{"formula": "a-HfO2/a-SiO2 stack", "case": "Hf atom (bonded to 1 H at 1.83 Å and 6 O at 2.05 to 2.38 Å; bonded to the added H; 0.1 Å into the amorphous SiO2 from the interface) at interstitial H (charge -1; 1.8 Å into the amorphous SiO2 from the interface) in a stack", "xc": "PBEsol ΔSCF on HSE06 geometries", "remark": "atoms' shifts narrowly missed their lab check; one small model of the interface; the frozen core made Hf's shifts 21% too large in test molecules; includes this model's interface dipole", "Hf 4f binding energy shift relative to the average inside the defect-free amorphous HfO2 [eV]": -0.16, "Hf 4f initial-state shift with respect to the average binding energy in the interior of the amorphous HfO2 without the defect [eV]": -0.31, "screening contribution to the Hf 4f binding-energy shift with respect to the average inside the a-HfO2 without the defect [eV]": 0.15}
{"formula": "monoclinic HfO2", "sg": "P2_1/c", "case": "S–vacancy defect pair (S_O–V_O), charge -2, on the O site with 3 Hf at 2.04 to 2.14 Å, atom: Hf with 5 O at 2.08 to 2.24 Å and 1 S at 2.41 Å, 2.1 Å from the defect", "xc": "HSE06 ΔSCF on r2SCAN geometries", "remark": "such values missed their lab check, which had only other elements; the frozen core may make Hf's shifts 10 to 20% too large; less sure, as charge may have moved towards the hole", "Hf 4f core-level binding energy shift from the defect-free crystal [eV]": -2.19}
{"formula": "single-layer WS2 with an amorphous HfO2 overlayer", "case": "Hf atom (bonded to 5 O at 1.90 to 2.12 Å; 2.2 Å from the defect's centre; 5.2 Å into the amorphous HfO2 from the interface) at an O vacancy (charge +2; 3.2 Å into the amorphous HfO2 from the interface) in a stack", "xc": "HSE06 ΔSCF on HSE06+D3(BJ) geometries", "remark": "atoms' shifts narrowly missed their lab check; one small model of the interface; the frozen core made Hf's shifts 21% too large in test molecules", "Hf 4f core-level shift relative to the same atom in the defect-free structure [eV]": 0.85}